First-principles data

PET-OMat-S+D3(BJ) (machine-learned potential) gives Ag2SeSiTe2 [No. 36] (biaxially strained by +1.6% in the (100) plane) a volume per atom of 27.8 Å³ per atom.